The (10-10) face of Co3Ni3W2 [R32, #155] (9.7 Å thick film) was studied in HISS (remark: doubtful: it includes the strain energy of another functional's geometry), where its specific surface energy equals 3.05 J m-2.

The (001) face of BCa2FN2 [Pnma, #62] (14.9 Å thick film) was studied in r²SCAN+D4, where its specific surface energy equals 1.03 J m-2.